Simulation summary

| compound | system | functional | remark | top-interface CBO shift from the stoichiometric-interface value [eV] |
|---|---|---|---|---|
| wurtzite Al0.67Sc0.33N(0001) capacitor with short-circuited Mo(110) electrodes | 8 cation planes thick, ordered alloy with zigzag chains of the rarer cation, bcc Mo strained to fit the film, abrupt single-domain model, with 1 N removed and 1 O added for each outermost cation at its top interface, polarized toward the top interface | TASK on r2SCAN+rVV10 geometries | not checked against measurements | -0.59 |